First-principles data

monoclinic SnTa2Hf [P21/m] by PBEsol → calculated E_gap 0.00 eV
orthorhombic FeLa3C3 [Cmcm], (001) slab, film 10.9 angstroms in thickness by r²SCAN (remark: doubtful) → WF 2.99 eV
MgHfZrPd [P4mm], (110) surface, 9.2 Å film by HISS → calculated E_gap 0.00 eV
cubic Ru2ZrSc [Fm-3m], neutral ruthenium-on-zirconium antisite, supercell size: 32 atoms, reference: pure elements by PBEsol → formation energy E_f 2.48 eV